We ran r2SCAN on CuAg5Ga4 (No. 12) and found that its free-carrier plasma frequency is 5.70 eV, its square root of the mean-square Fermi velocity is 8.52 ×10⁵ m/s, its product of resistivity and mean free path is 13.7 ×10⁻¹⁶ Ω m², its ω_p,min is 4.48 eV, its plasma frequency along the direction where it is highest is 6.67 eV and its ρ × λ (best axis) is 10.0 ×10⁻¹⁶ Ω m².

We ran r2SCAN on CaNi4Ga2 (No. 136) and found that its free-carrier plasma frequency is 4.19 eV, its square root of the mean-square Fermi velocity is 4.10 ×10⁵ m/s, its product of resistivity and mean free path is 12.0 ×10⁻¹⁶ Ω m², its ω_p,min is 3.19 eV, its plasma frequency along the direction where it is highest is 5.69 eV and its ρ × λ (best axis) is 6.64 ×10⁻¹⁶ Ω m².

We ran r2SCAN on Mg3Ru3Ga2B (No. 189) and found that its free-carrier plasma frequency is 3.07 eV, its square root of the mean-square Fermi velocity is 3.21 ×10⁵ m/s, its product of resistivity and mean free path is 21.1 ×10⁻¹⁶ Ω m², its ω_p,min is 2.64 eV, its plasma frequency along the direction where it is highest is 3.78 eV and its ρ × λ (best axis) is 11.8 ×10⁻¹⁶ Ω m².

When Y3Si (Pnma) is calculated with r2SCAN, the free-carrier plasma frequency is 1.23 eV, the square root of the mean-square Fermi velocity is 2.08 ×10⁵ m/s, the product of resistivity and mean free path is 70.8 ×10⁻¹⁶ Ω m², the ω_p,min is 1.07 eV, the plasma frequency along the direction where it is highest is 1.31 eV and the ρ × λ (best axis) is 60.0 ×10⁻¹⁶ Ω m².

When ScPtGaSi (No. 36) is calculated with r2SCAN, the free-carrier plasma frequency is 3.77 eV, the square root of the mean-square Fermi velocity is 5.80 ×10⁵ m/s, the product of resistivity and mean free path is 22.6 ×10⁻¹⁶ Ω m², the ω_p,min is 3.68 eV, the plasma frequency along the direction where it is highest is 3.84 eV and the ρ × λ (best axis) is 21.6 ×10⁻¹⁶ Ω m².

When Hf4GeSi (No. 97) is calculated with r2SCAN, the free-carrier plasma frequency is 3.65 eV, the square root of the mean-square Fermi velocity is 4.89 ×10⁵ m/s, the product of resistivity and mean free path is 20.0 ×10⁻¹⁶ Ω m², the ω_p,min is 2.84 eV, the plasma frequency along the direction where it is highest is 4.88 eV and the ρ × λ (best axis) is 11.7 ×10⁻¹⁶ Ω m².

We ran r2SCAN on La3CoIn (Pm-3m) and found that its free-carrier plasma frequency is 4.19 eV, its square root of the mean-square Fermi velocity is 4.82 ×10⁵ m/s and its product of resistivity and mean free path is 14.7 ×10⁻¹⁶ Ω m².

We ran r2SCAN on CaLa2Ni6Pt3 (R-3m) and found that its free-carrier plasma frequency is 2.63 eV, its square root of the mean-square Fermi velocity is 2.89 ×10⁵ m/s, its product of resistivity and mean free path is 22.1 ×10⁻¹⁶ Ω m², its ω_p,min is 2.21 eV, its plasma frequency along the direction where it is highest is 2.82 eV and its ρ × λ (best axis) is 20.2 ×10⁻¹⁶ Ω m².